DFT results

DFT (r2SCAN) predicts that H at the Σ13 (320)[001] symmetric tilt grain boundary in fcc Cu (energetically preferred site, 0.69 nm² of boundary area per solute atom) has a shortest H-Cu distance from the solute of 1.85 Å, a Bader charge of the H solute of -0.29 e and a Voronoi volume of the H solute of 7.5 Å³.